SiMe2(NMe2)2 adsorbed on amorphous SiO2 with 2.1 OSiMe3 and 2.1 OH per nm², intact molecule, surface coverage 0.69 nm^-2; r2SCAN+rVV10 (remark: one small patch, and a learned potential made the glass; the surface is metastable, as it has a lower form); distortion energy of the surface on adsorption: 0.57 eV; molecular deformation energy on adsorption: 0.20 eV; interaction term of the adsorption energy, with adsorbate and surface in their deformed geometries: -1.54 eV; non-local van der Waals contribution to the adsorption energy: -0.64 eV